Simulation summary

Q: What does r2SCAN+rVV10//rev-vdW-DF2 give for the reaction SiHCl3* → SiHCl2* + Cl* on Si-terminated TiSi(210) (axes b < c < a) (remark: the same calculation in rev-vdW-DF2 missed its lab check; the barrier may be too low, as DFT didn't follow the whole path)?
A: The activation barrier relative to the adsorbed reactant is 0.29 eV and the E_TS − E(gas-phase reactant) is -1.10 eV.

Task: estimate the rev-vdW-DF2 result for SiH2F* → SiHF* + H* on the Si-terminated NbSi2(10-12) surface (remark: not checked against measurements; the surface itself rearranges).
Answer: surface reaction energy ΔE, each adsorbate in its own cell -0.44 eV

Q: What does ωB97M-V//r2SCAN+rVV10 give for the reaction O-H* + RuCpEt(CO)2 → O-Ru(C5H5)(CO)2* + C2H6 (RuCpEt(CO)2 = dicarbonyl(cyclopentadienyl)(ethyl)ruthenium) on hydroxylated monoclinic ZrO2(-111), with 4.5 bridging OH per nm² (1.33 nm² cell) (remark: not checked against measurements)?
A: The energy of the adsorbed products relative to the separated reactants is -1.18 eV, the net reaction energy with reactants and products at infinite separation is -0.86 eV and the byproduct desorption energy, E_des is 0.32 eV.

Q: What does rev-vdW-DF2 give for MoF6 on clean Pt(111) (molecular adsorption, coverage 0.94 nm⁻²) (remark: the same calculation in r2SCAN+rVV10 missed its lab check)?
A: The adsorption energy (negative if bound) is -0.42 eV.

Task: estimate the RPBE ΔSCF on r2SCAN+rVV10 geometries result for a C atom (bonded to 2 H and 2 C; C-C 1.50 to 1.52 Å) of gaseous butanal (isolated molecule).
Answer: C 1s BE (vs. E_vac, one-point calibration to experiment) 291.07 eV and C 1s core-level shift with respect to C bound to 4 H atoms in gaseous CH4 0.23 eV

Q: What does HSE06 give for a Si vacancy near the interface of SiO2 on 4H-SiC(11-20) (at a depth of 2.2 Å in the 4H-SiC from interface 2, site bound to 4 C) (remark: one site in one model; the defect moves or rebonds away from this site; includes a wider rearrangement of the stack; this method missed its lab check)?
A: The +1/-1 CTL referenced to the VBM of amorphous SiO2 is 4.42 eV and the trap depth below the conduction band of amorphous SiO2, +1/-1 transition is 3.05 eV.

Task: estimate the r2SCAN+rVV10 result for CH4 on clean Si0.5Ge0.5(100)-p(2×2) with buckled dimers (molecular adsorption, coverage 0.82 nm⁻²) (remark: this method missed its lab check; one random arrangement of the alloy).
Answer: adsorption energy (negative if bound) -0.19 eV

Q: What does PBE0-D3(BJ)//ωB97X-D3(BJ) give for the gas-phase dissociation Pt(CO)2(NCMe) → Pt(CO)(NCMe) + CO (NCMe: acetonitrile) (remark: not checked against measurements)?
A: The bond dissociation energy at 0 K is 0.79 eV.

Task: estimate the rev-vdW-DF2 result for Ta(N(CH3)2)* → Ta* + N(CH3)2* on the Al-terminated Al3Ta(110) surface (remark: this method puts whole depositions too far uphill).
Answer: surface reaction energy ΔE, each adsorbate in its own cell 0.35 eV

Q: What does harmonic transition-state theory on optB88-vdW//rev-vdW-DF2 give for dissociation of adsorbed CH2CCH2 into CH2CCH* and H* on Al-terminated θ-CuAl2(001) (remark: the same calculation in rev-vdW-DF2 missed its lab check on barriers; the surface itself rearranges)?
A: The log10 of the forward rate constant in s⁻¹ at 200 °C is 1.1, the log10 of the forward rate constant in s⁻¹ at 300 °C is 3.2, the log10 of the forward rate constant in s⁻¹ at 400 °C is 4.7, the log10 k_b (s⁻¹ per site, unit coverages) at 300 °C is 3.5 and the log₁₀ of the surface reaction probability per collision from the gas phase at 300 °C is 0.0.

Q: What does PBEsol give for diffusion of the Co vacancy along the coincidence interface of Si-terminated CoSi2(111) with β-Si3N4(0001) (periodic interface cell with 4:1 surface cells, 0° between the lattices, Si3N4 strain -1.2% × -1.2%) (remark: the same calculation in r2SCAN missed its lab check; an idealized interface)?
A: The segregation energy referenced to the identical defect in bulk CoSi2 (negative values favor segregation) is -0.74 eV.

Q: What does PBEsol (partly with r2SCAN force constants) + T-matrix and Boltzmann transport give for Ca on Ge's site in diamond-cubic Ge (space group Fd-3m) (charge -2, Ca relaxed off the site, like an interstitial beside a vacancy, no free-carrier scattering, 1e20 defects/cm³) (remark: the same calculation in r2SCAN missed its lab check on dopants that give free carriers; from a small supercell, whose images affect the defect strongly; the host's gap nearly or wholly closes in this functional; rough, as an atom is too loosely held to be harmonic; sensitive to a small gap between the defect's levels)?
A: The reduction in lattice thermal conductivity at 300 K is 62 % and the increase in inverse thermal conductivity at 300 K is 33 m K/kW.